First-principles data

formula & symmetry & case & theory & DOS near E$_F$ (about ±0.4 eV) [states/eV per atom] \\
\hline
Ta$_3$P$_5$ & Cmcm, No. 63 & +1.5% isotropic strain within the (010) plane & r2SCAN+SOC & 0.483 \\